Computed values

Crystal	Symmetry	System	Method	Remark	Result
tetragonal OsO2	P42/mnm, no. 136	r2SCAN lattice parameters and atomic positions	PBEsol + Boltzmann transport with a constant mean free path	the same calculation in r2SCAN missed its lab check; a component's sign depends on the scattering that is assumed	ordinary low-field Hall coefficient R_H for B ∥ a at 295 K (negative for electrons) 3.01 ×10⁻¹⁰ m³/C; ordinary part of the weak-field Hall coefficient at 295 K for H//c (R_H < 0 if electron-like) 2.42 ×10⁻¹⁰ m³/C; directionally averaged low-field Hall coefficient R_0 at T = 295 K 2.81 ×10⁻¹⁰ m³/C
La3MgBi5	P63/mcm	r2SCAN structure	r2SCAN + SOC + Boltzmann transport with a constant relaxation time	the same calculation in r2SCAN missed its lab check on Hall coefficients for a constant mean free path; without dispersion, so weakly bound layers or chains may lie too far apart; a component's sign depends on the scattering that is assumed	ordinary low-field Hall coefficient R_H for B ∥ a at 295 K (negative for electrons) -13.2 ×10⁻¹⁰ m³/C; ordinary part of the weak-field Hall coefficient at 295 K for H//c (R_H < 0 if electron-like) 1.55 ×10⁻¹⁰ m³/C; directionally averaged low-field Hall coefficient R_0 at T = 295 K -8.26 ×10⁻¹⁰ m³/C
orthorhombic HfVP	Pnma, no. 62	r2SCAN-relaxed structure, b < a < c	r2SCAN + Boltzmann transport with a constant relaxation time	this method missed its lab check on Hall coefficients for a constant mean free path; a component's sign depends on the scattering that is assumed	ordinary low-field Hall coefficient R_H for B ∥ a at 295 K (negative for electrons) 0.784 ×10⁻¹⁰ m³/C; ordinary R_H at 295 K (H ∥ b, low-field limit, negative if electron-like) -2.66 ×10⁻¹⁰ m³/C; ordinary part of the weak-field Hall coefficient at 295 K for H//c (R_H < 0 if electron-like) -5.99 ×10⁻¹⁰ m³/C; directionally averaged low-field Hall coefficient R_0 at T = 295 K -2.62 ×10⁻¹⁰ m³/C
hexagonal Hf5CuSb3	P63/mcm, no. 193	r2SCAN lattice parameters and atomic positions	PBEsol + Boltzmann transport with a constant relaxation time	the same calculation in r2SCAN missed its lab check on Hall coefficients for a constant mean free path; so anisotropic that a polycrystal's value can lie far from the mean	ordinary low-field Hall coefficient R_H for B ∥ a at 295 K (negative for electrons) 4.79 ×10⁻¹⁰ m³/C; ordinary part of the weak-field Hall coefficient at 295 K for H//c (R_H < 0 if electron-like) -23.2 ×10⁻¹⁰ m³/C; directionally averaged low-field Hall coefficient R_0 at T = 295 K -4.53 ×10⁻¹⁰ m³/C
tetragonal ZrCuGeAs	P4/nmm, no. 129	r2SCAN lattice parameters and atomic positions	LAK + Boltzmann transport with a constant relaxation time	the same calculation in r2SCAN missed its lab check on Hall coefficients for a constant mean free path; a component's sign depends on the scattering that is assumed; so anisotropic that a polycrystal's value can lie far from the mean	ordinary low-field Hall coefficient R_H for B ∥ a at 295 K (negative for electrons) -10.8 ×10⁻¹⁰ m³/C; ordinary part of the weak-field Hall coefficient at 295 K for H//c (R_H < 0 if electron-like) 3.60 ×10⁻¹⁰ m³/C; directionally averaged low-field Hall coefficient R_0 at T = 295 K -6.03 ×10⁻¹⁰ m³/C
Zr2Sb	I4/mmm	r2SCAN structure	r2SCAN + Boltzmann transport with a constant relaxation time	this method missed its lab check on Hall coefficients for a constant mean free path; so anisotropic that a polycrystal's value can lie far from the mean	ordinary low-field Hall coefficient R_H for B ∥ a at 295 K (negative for electrons) 8.46 ×10⁻¹⁰ m³/C; ordinary part of the weak-field Hall coefficient at 295 K for H//c (R_H < 0 if electron-like) 0.474 ×10⁻¹⁰ m³/C; directionally averaged low-field Hall coefficient R_0 at T = 295 K 5.80 ×10⁻¹⁰ m³/C
orthorhombic MoPt2	Immm, no. 71	structure optimized with r2SCAN, axes chosen so that c > b > a	HSE06 + Boltzmann transport with a constant relaxation time	the same calculation in r2SCAN missed its lab check on Hall coefficients for a constant mean free path; the lattice has imaginary phonons at 295 K in one or more functionals; so anisotropic that a polycrystal's value can lie far from the mean	ordinary low-field Hall coefficient R_H for B ∥ a at 295 K (negative for electrons) 4.02 ×10⁻¹⁰ m³/C; ordinary R_H at 295 K (H ∥ b, low-field limit, negative if electron-like) 0.834 ×10⁻¹⁰ m³/C; ordinary part of the weak-field Hall coefficient at 295 K for H//c (R_H < 0 if electron-like) 1.71 ×10⁻¹⁰ m³/C; directionally averaged low-field Hall coefficient R_0 at T = 295 K 2.19 ×10⁻¹⁰ m³/C
MnP-type PdGe	Pnma, no. 62	r2SCAN-relaxed structure, b < a < c	LAK + Boltzmann transport with a constant mean free path	the same calculation in r2SCAN missed its lab check; a component's sign depends on the scattering that is assumed	ordinary low-field Hall coefficient R_H for B ∥ a at 295 K (negative for electrons) -0.223 ×10⁻¹⁰ m³/C; ordinary R_H at 295 K (H ∥ b, low-field limit, negative if electron-like) -3.40 ×10⁻¹⁰ m³/C; ordinary part of the weak-field Hall coefficient at 295 K for H//c (R_H < 0 if electron-like) -0.036 ×10⁻¹⁰ m³/C; directionally averaged low-field Hall coefficient R_0 at T = 295 K -1.22 ×10⁻¹⁰ m³/C